compound & symmetry & method & result & measured \\
\hline
BaCs₂SnTe₄ & I4̄ & r²SCAN+rVV10 & total magnetic moment per atom 0.00 μB/atom & - \\
half-Heusler NbCoSb & F-43m & r2SCAN & volume 17.5 Å³/atom & - \\
Cs2NaPbF6 & Fm-3m & r2SCAN & density ρ 5.36 g/cm^3; E_compound − E_competing phases 23 meV/atom; E_coh 3.78 eV atom⁻¹ & - \\
AlH₂Na & C2/m & r2SCAN & formation enthalpy -0.14 eV atom⁻¹ & - \\
Lu₂O₆PtSr & P2₁ & PBE & density ρ 9.24 g/cm^3; E_compound − E_competing phases 63 meV/atom; E_coh 5.89 eV atom⁻¹ & - \\
F₇IrRb & P1̄ & r2SCAN & density ρ 4.81 g/cm^3; E_compound − E_competing phases 2 meV/atom; E_coh 3.48 eV atom⁻¹; density of states at the Fermi level 0.46 per eV per atom & - \\
Br₂H₄N & P4/nmm & r²SCAN+rVV10 & total magnetic moment per atom 0.00 μB/atom & - \\
Li11Mn2Br2Cl13 & Immm & r²SCAN+U+rVV10 & total magnetic moment per atom 0.00 μB/atom & - \\
full-Heusler AsCo₂Mn & - & r2SCAN & density ρ 8.72 g/cm^3; E_compound − E_competing phases 60 meV/atom; E_coh 4.08 eV atom⁻¹; density of states at the Fermi level 0.28 per eV per atom & - \\
BiO₄Ta & P2₁ & HSE06 & calculated band-gap energy 3.67 eV & BiO4Ta (phase not stated): band gap = 2.6 eV \\
CsHfTaO5 & C2/m & PBEsol & total magnetic moment per atom 0.00 μB/atom & - \\
Ba2Zn2GaGe & Pmmn & r2SCAN & volume 28.3 Å³/atom & - \\
AlMgMn₂Ni₄ & I4₁/amd & r2SCAN & volume 12.4 Å³/atom & - \\
FrRaBiThO6 & P42/mmc & r2SCAN & density ρ 9.34 g/cm^3; E_compound − E_competing phases 13 meV/atom & - \\
Na2Mo3S13 & Cm & r2SCAN & formation enthalpy -0.63 eV atom⁻¹ & - \\
BeCO3 & Ama2 & DD-RSH-CAM & calculated band-gap energy 11.43 eV & - \\